r²SCAN+rVV10 gives Sb substituting for Si (4-fold site) in Si3Se2O4 (space group C2) (1 in 9) (remark: doubtful: it includes the strain energy of another functional's geometry) a substitution energy E_sub of 3.05 eV. PBE gives ordered Si₀.₅Ge₀.₃₇₅Sn₀.₁₂₅ (space group Cm, no. 8) a volume per atom of 23.3 Å³/atom. r²SCAN gives magnesium sulfide (101̄0) (space group P6₃mc, no. 186) (6.9 Å slab) an E_vac − E_VBM of 6.52 eV. r²SCAN gives a 2D form of ZrSnSe₄ (space group P2/m, no. 10) (thickness 1 layer) (remark: doubtful: it includes the strain energy of another functional's geometry) a ΔEf of -0.92 eV/atom. LAK predicts that Mo6PtAl (space group Pm-3) has a DOS near EF (about ±0.4 eV) of 0.618 states/eV per atom. PET-MAD-S 1.6 (machine-learned potential) gives CdHg₂STe₂ (space group P3m1, no. 156) a single-crystal elastic constant C44 of 10.42 GPa, a Poisson's ratio (Voigt–Reuss–Hill average) of 0.371, a longitudinal acoustic velocity (polycrystalline average) of 2.921 km/s, a polycrystalline shear wave velocity of 1.323 km/s and a Debye temperature ΘD from the average sound velocity of 139.8 K. PBEsol predicts that the Al_{Zn} defect (site 2 of 3) in 6H-zinc sulphide (space group P6₃mc, no. 186) (site fraction 1/18) has a unit cell dimension a of 3.808 Å, a mean distance between the dopant and its 4 nearest neighbours of 2.290 Å and a change in average atomic volume of 1.303 %. PBEsol gives MgZnSi2O6 (space group C2/c) an average electron effective mass of 0.45 m_e. LDA predicts that the Nb_{Ta} defect in TaWS₃Se (space group P3m1, no. 156) (dopant: Nb, 25%) has a DOS near EF (about ±0.4 eV) of 0.356 states/eV per atom. revPBE gives the Se_{S} defect in ordered PbS₀.₅Te₀.₅ (space group R3̄m, no. 166) (site fraction 1/7) (remark: doubtful: it includes the strain energy of another functional's geometry) a substitution energy E_sub of -0.12 eV. PBEsol predicts that ordered NiGa₀.₅Al₀.₅ (space group Fm3̄m, no. 225) has a DOS near EF (about ±0.4 eV) of 0.460 states/eV per atom. PBEsol predicts that Mo substituting for Ta in K2TaNbO6 (space group P4/mmm) (1 in 4) has a substitution energy E_sub of 3.36 eV. r²SCAN gives HfZrTaNb2N5 (space group Imm2) (remark: doubtful: the cell and its end members may not have kept one structure) an enthalpy of mixing ΔH_mix from the Imm2 end members Zr₂TaNb₂N₅ and Hf₂TaNb₂N₅ of -0.498 meV/atom. PBE+D3(BJ) gives a neutral In vacancy (site 2 of 4) in In4Se3S (space group P3m1) (32-atom cell) an average outward movement of the atoms coordinating the defect site of -0.755 Å and a greatest distance moved by any host atom of 1.330 Å. r²SCAN predicts that Li₂PNbS₆ (space group R3, no. 146) has a calculated band-gap energy of 1.04 eV. PBEsol gives the V_{Si}× defect (next to 3 Ge, 3 Nb, 2 Si and 2 W) in NbWGeSi₃ (space group Amm2, no. 38) (36-atom supercell) an average outward movement of the atoms coordinating the defect site of -0.002 Å and a greatest distance moved by any host atom of 0.097 Å. LDA gives the V_{N}× defect in TaNbCN (space group R3m, no. 160) (28-atom supercell) an average outward movement of the atoms coordinating the defect site of -0.001 Å and a greatest distance moved by any host atom of 0.059 Å. PBE+D3 predicts that the (0001) surface plane of quartz (silica) (space group P3₁21, no. 152) (9.1 Å slab) has an E_vac − E_VBM of 8.43 eV. In the lab, SiO2 (amorphous) shows an ionisation energy of 9.4 eV. WC gives the O_{N} defect in orthorhombic KCNS (site fraction 1/8) a M_tot per cell of 1 μB and a largest single-site spin moment (m_max) of 0.506 μB. LDA predicts that LN-type zinc metastannate (112̄0) (8.0 Å slab) has a calculated band-gap energy of 0.82 eV. When bulk ZnSnO3 (R3c) is measured, the band gap is 3.4 eV. MEAM (force field) gives the (001) surface of Co5Ni (space group P2/m) (6.0 Å film) a surface energy per unit area of 1.78 J m-2. PBE predicts that the (11-20) surface of HgZnSSe (space group R3m) (6.2 Å film) has a mean nearest-neighbor separation of 2.390 Å, a film thickness (nucleus to nucleus) of 4.510 Å and a minimum interatomic distance of 2.279 Å. PBE gives the (001) surface of Co (space group Fm-3m) (7.0 Å film) a surface energy per unit area of 2.52 J m-2. As measured, Co (Fm-3m) has a mean surface energy of 1.95 J/m² (solid at melting point). PBE predicts that a neutral F interstitial in HfZr3O8 (space group I-42m) (24-atom cell) has a M_tot per cell of 1 μB and a largest single-site spin moment (m_max) of 0.456 μB.